Simulation summary

According to HISS, the N vacancy in beta-Si3N4 [P6_3/m] (nitrogen site having 3 silicon neighbours, mean distance 1.73 Å, excess of spin-up over spin-down worth 1 μB at charge +2 and 0 μB at charge +1) (remark: one charge is never the lowest (negative U); such values missed their lab check) has a relaxation energy in charge state +2, from the equilibrium geometry of charge state +1 of 1.52 eV, a Huang–Rhys S of the final charge state +2 after a vertical transition at the geometry of charge state +1 of 45, an effective phonon energy at charge +2, +2/+1 configuration coordinate of 30 meV, a relaxation energy in charge state +1, from the equilibrium geometry of charge state +2 of 1.79 eV, a Huang–Rhys S of the final charge state +1 after a vertical transition at the geometry of charge state +2 of 41 and an effective phonon energy at charge +1, +2/+1 configuration coordinate of 40 meV.